{"compound": "C16H4F6P2Te2", "space_group": "No. 2", "method": "r²SCAN+D3(BJ)", "calculated minimum direct band gap [eV]": 1.302}
{"compound": "Ga2TeS", "space_group": "No. 123", "method": "WC", "formation energy per atom [eV per atom]": -0.34}
{"compound": "MgMn4Se2Te3", "space_group": "No. 119", "system": "no spin", "method": "r2SCAN", "remark": "doubtful: two programs disagree under PBEsol", "ΔE vs. FM start [meV per Mn atom]": 2646}
{"compound": "Ti5Al3", "space_group": "No. 140", "method": "r2SCAN", "density of states N(E) averaged over approximately E_F ± 0.4 eV [states/eV per atom]": 0.780, "spin polarization near the Fermi level [%]": -6.09, "maximum atom-resolved spin moment [μB]": 0.610}
{"compound": "CeNi2In", "space_group": "No. 225", "method": "r2SCAN", "remark": "without LO-TO splitting", "ω_max(Γ) [cm^-1]": 156}
{"compound": "MnCoAl2", "space_group": "No. 123", "system": "on the lattice of MnCoZn2", "method": "PBEsol", "calculated E_g [eV]": 0.00}
{"compound": "LiIr2AgO6", "space_group": "No. 146", "method": "vdW-DF-cx", "density of states N(E) averaged over approximately E_F ± 0.2 eV [states/eV per atom]": 0.627}
{"compound": "HgB2C8N8", "space_group": "P-3m1", "system": "at 0.5 GPa", "method": "r²SCAN+D3(BJ)", "effective mass of electrons [m_e]": 1.25}
{"compound": "HfRh5", "space_group": "No. 65", "method": "PET-OMAD-S (machine-learned potential)", "compression modulus [GPa]": 239}
{"compound": "NbMoSi2C4", "space_group": "No. 156", "system": "P3m1 order with 30% unlike pairs", "method": "PBEsol", "remark": "doubtful: the average over energy may be far from the value at the Fermi level itself, and can even change the other way", "density of states N(E) averaged over approximately E_F ± 0.4 eV [states/eV per atom]": 0.439}
{"compound": "Al7N2P5", "space_group": "No. 119", "method": "SG4", "cell volume per atom [Å^3/atom]": 16.8}
{"compound": "HfPd5", "space_group": "Cmmm", "method": "r2SCAN", "ρ [g/cc]": 12.64, "average nearest-neighbor distance ⟨d_NN⟩ [Å]": 2.774, "length of lattice vector a [Å]": 3.991, "b-axis lattice constant [Å]": 11.72, "unit-cell edge length c [Å]": 3.992, "average distance from the Pd site to its 12 nearest neighbors [Å]": 2.804}